[r2SCAN] monoclinic La4Ni2Cu5 (P2/m, No. 10): average net Bader charge per La atom = 1.34 e, average net Bader charge per Ni atom = -0.82 e, average net Bader charge per Cu atom = -0.74 e
[r2SCAN+rVV10] rhombohedral CaGa2Sb2 (R-3m, No. 166): ω_p = 1.04 eV, r.m.s. Fermi speed = 5.49 ×10⁵ m/s, ρλ = 256 ×10⁻¹⁶ Ω m², minimum plasma energy ħω_p = 0.93 eV, plasma frequency along the direction where it is highest = 1.23 eV, best-axis ρλ = 198 ×10⁻¹⁶ Ω m²
[r2SCAN] Ba2PtAg2 (C2/m): calculated band gap including spin-orbit coupling = 0.00 eV
[r2SCAN] skutterudite BaRu4Sb12, antimony-121 Mössbauer spectra: Sb isomer shift δ (vs. InSb) = -0.35 mm/s, Sb Mössbauer quadrupole coupling constant e²qQ = 7.94 mm/s, principal EFG component V_zz at the Sb site = -18.1 ×10²¹ V/m², electric field gradient asymmetry η at the antimony nucleus = 0.58
[r2SCAN+rVV10] ScSeAt (Pmmn): formation energy per atom = -1.61 eV/atom
[r2SCAN+rVV10] monoclinic ZnMnIn4S8 (Cm, No. 8): electron occupation of the 3d subshell per zinc atom = 10, Zn 3d-band center vs. VBM (occupied states) = -6.39 eV, electron occupation of the 3d subshell per manganese atom = 5.3, Mn 3d-band center vs. VBM (occupied states) = -2.58 eV, electron occupation of the 5s subshell per indium atom = 0.9, In 5s-band center vs. VBM (occupied states) = -7.03 eV
[r2SCAN] rhombohedral Tl2CdSnO6 (R3, No. 146): shortest Sn–O bond length = 2.06 angstrom, shortest Tl–O bond length = 2.18 angstrom, shortest Cd–O bond length = 2.23 angstrom
[r2SCAN] orthorhombic Li2TaO3 (Immm, No. 71): shear modulus G = 107 GPa, Young's modulus = 262 GPa, Poisson coefficient = 0.22, density = 7.38 g cm⁻³, hydrostatic bulk modulus = 144 GPa, universal elastic anisotropy (A_U) = 0.95
[r2SCAN] tetragonal lithium nitride hydride (I41/a, No. 88): m_n* parallel to the (001) plane = 0.57 m_0, electron effective mass along c = 0.46 m_0
[r2SCAN] rhombohedral Li6AmO6 (R-3m, No. 166): energy above the hull (EAH) = 4 meV atom⁻¹, atomisation energy per atom = 4.38 eV/atom, density = 4.33 g cm⁻³, formation energy with SOC = -2.234 eV/atom
[r2SCAN+rVV10] monoclinic Sr2ScHfAs4 (P2/m, No. 10): calculated band gap including spin-orbit coupling = 0.00 eV
[r2SCAN] hexagonal Hf6CrGa2 (P-62m, No. 189): Cr spin moment magnitude (with SOC) = 2.42 Bohr magnetons
[r2SCAN+rVV10 shifted to the HSE06 gap] rhombohedral Ba8RhAs3Cl4 (R-3m, No. 166): refractive index for 589 nm light polarised normal to the c axis = 3.82, index of refraction for c-polarized light (589 nm) = 3.27
[r2SCAN+rVV10] BiThNSe2 (P4/nmm): m* of holes parallel to the (001) plane = 0.98 m_0
[r2SCAN+U+rVV10] monoclinic Mn(SO4)(OH)·2H2O (P21/c, No. 14): n-type DOS effective mass = 2.1 m_0, N_c at 300 K = 7.6e+19 cm⁻³, separation between the lowest conduction band and the next one of the same spin = 0.00 eV, energy distance to the bottom of the conduction band of opposite spin = 2.31 eV, effective mass of a hole (m*_h) = 8.3 m_0, m_dh* = 7.1 m_0
[r2SCAN shifted to the HSE06 gap] hexagonal Ba6Y2Ti4O17 (P63/mmc, No. 194): refractive index for 589 nm light polarised normal to the c axis = 2.01, index of refraction for c-polarized light (589 nm) = 2.06
[HSE06] rhombohedral Y3CrO6 (R-3, No. 148): calculated smallest direct gap = 4.85 eV
[r2SCAN+rVV10 shifted to the HSE06 gap] triclinic Li2PbPaBr8 (P-1, No. 2): lowest photon energy with direct absorption coefficient α_dir ≥ 1 μm⁻¹ = 4.39 eV, calculated onset–gap separation (E_onset − E_gap) = 1.17 eV, lowest photon energy with direct absorption coefficient α_dir ≥ 10 μm⁻¹ = 5.86 eV, α_dir(589 nm) = 0.00 per μm, ideal solar cell efficiency η (thickness L = 0.5 μm, direct absorption) = 0.2 %
[r2SCAN] CaCu2 (P6/mmm): real part of the dielectric constant at a wavelength of 633 nm = -5.9, ε″(633 nm) = 8.8
[r2SCAN] Ca3Mg2 (Fdd2): imaginary part of the dielectric constant due to interband transitions at 3 eV = 2.6, imaginary part of the dielectric constant due to interband transitions at 5 eV = 2.7
[r2SCAN+rVV10] monoclinic AgMg2InSe4 (Cm, No. 8): C11 = 66.7 GPa, C12 = 35.7 GPa, C13 = 36.4 GPa, C22 = 71.4 GPa, C23 = 39.8 GPa, C33 = 65.1 GPa
[r2SCAN] Rh2AuSn (Fm-3m): electron occupation of the 4d subshell per rhodium atom = 8.5, rhodium 4d band centre (filled states only, Fermi level at zero) = -2.10 eV, electron occupation of the 5d subshell per gold atom = 9.7, gold 5d band centre (filled states only, Fermi level at zero) = -4.45 eV, electron occupation of the 5s subshell per tin atom = 1.3, tin 5s band centre (filled states only, Fermi level at zero) = -8.26 eV
[r2SCAN] rhombohedral Na2Ag3Cd (R-3m, No. 166): electron occupation of the 4d subshell per silver atom = 9.9, silver 4d band centre (filled states only, Fermi level at zero) = -4.81 eV, electron occupation of the 4d subshell per cadmium atom = 10, cadmium 4d band centre (filled states only, Fermi level at zero) = -9.30 eV
[r2SCAN+rVV10] orthorhombic Ba4ZnBi8 (Pmm2, No. 25): average QTAIM atomic volume of Ba = 28.8 Å3, average QTAIM atomic volume of Zn = 18.5 Å3, average QTAIM atomic volume of Bi = 40.0 Å3